Calculated properties

crystal, system, theory, remark, log10 of the prefactor of the reaction from the adsorbed state in s⁻¹ (250 °C), log10 of the rate constant of the reaction from the adsorbed state in s⁻¹ (250 °C)
bare Mo(110), "reaction RuCpEt(CO)2 → Ru(C5H5)(CO)2* + Et* (RuCpEt(CO)2 = dicarbonyl(cyclopentadienyl)(ethyl)ruthenium), 1.12 nm² cell, gas at 10 Pa", transition-state theory on r2SCAN+rVV10, this method missed its lab check on sticking probabilities; with estimated vibrations, 13.3, 8.4
amorphous SiO2 with 4.1 OH per 100 Å² of surface, "reaction O-H* + RuO4 → O-RuO3(OH)* at a full inhibitor layer of butyltrihydroxysilane (bound by Si(nBu)(OH)3 + H* → SiC4H11O2* + H2O; 2.8 per nm²), in-plane cell area 1.45 nm², pressure of the gas 10 Pa", transition-state theory on r2SCAN+rVV10, not checked against measurements; one patch of a glass that a learned potential made; the slab has a lower form; with estimated vibrations, 11.2, -1.4